Calculated properties

Within r2SCAN meta-GGA, the (101) surface of LiBa3RuNb4O15 [P-1] (remark: may be polar) is found to have a surface energy σ of 0.90 J m⁻².
SrGePN3 [Pnma] was studied in r2SCAN meta-GGA, where its net spin moment equals 0.00 Bohr magnetons per atom.
ZB InAs was studied in r²SCAN+rVV10, where its shear modulus G equals 29 GPa and its Young's modulus (Y) equals 74 GPa. As measured, InAs (F-43m) has a shear modulus of 28 GPa and a Young's modulus of 76 GPa (polycrystal).
Within a learned potential, MgSc2O4 [Cmc21] is found to have a relative energy of the lowest competing CSP structure (this crystal = 0, both MLIP-relaxed) of -39 meV/atom.
Within r²SCAN+rVV10, TiTeF8 [P2_1] is found to have a formation enthalpy of -2.95 eV atom⁻¹.
The (0001) surface of B34O9S28 [R3] was studied in r²SCAN+rVV10, where its surface energy σ equals 0.12 J m⁻².
the cesium cobalt iron oxide Cs3CoFe3O8 [P3m1] was studied in HSE06 hybrid DFT, where its V/N equals 20.2 Å^3/atom.
Within r²SCAN+rVV10, Pd3InAs3 [Pca21] is found to have a density ρ of 8.80 g/cm³, an E_compound − E_competing phases of 80 meV/atom, an E_coh of 3.96 eV atom⁻¹ and a DOS at E_F of 0.30 per eV per atom.
the yttrium silver scandium oxide YAg2ScO4 [Pbcn] was studied in r2SCAN meta-GGA, where its formation enthalpy equals -2.48 eV atom⁻¹.
Within r2SCAN meta-GGA, the manganese rhodium germanide Mn2RhGe [I-4m2] is found to have a shear modulus G of 59 GPa and a Young's modulus (Y) of 155 GPa.
Within r2SCAN meta-GGA, the (100) surface of LiBO2 [P4_12_12] is found to have an IP of 6.16 eV.
the copper indium telluride CuIn3Te5 [Fdd2] was studied in r²SCAN+rVV10, where its net spin moment equals 0.00 Bohr magnetons per atom.